Rb2AuCuSe2 (C2/m) by HSE06 -> calculated band gap Eg 2.38 eV
GaN, biaxially strained by +2% in the (11-20) plane by PBEsol -> calculated band gap Eg 1.53 eV; vs lab value: unstrained GaN (wurtzite, P63mc): band gap = 3.42 eV (300 K)
MgCdHg3S5 (R3m), biaxially strained by -4.5% in the (10-10) plane by M06-2X -> calculated band gap Eg 3.42 eV
Zr6IrPd (I4/mmm) by r2SCAN -> calculated band gap Eg 0.00 eV